{"compound": "orthorhombic TaMn2B4", "space_group": "Immm", "method": "r²SCAN", "B_0 [GPa]": 262}
{"compound": "tetragonal Sc5Mg4Ti", "space_group": "P4/mmm", "method": "r²SCAN", "remark": "metallic, and in good metals electrons carry most of the heat", "B/G ratio": 1.70, "compressional wave velocity [km/s]": 6.01, "transverse speed of sound [km/s]": 3.45, "average speed of sound [km/s]": 3.83, "Θ_D [K]": 402, "minimum lattice contribution to the thermal conductivity [W/(m·K)]": 0.89}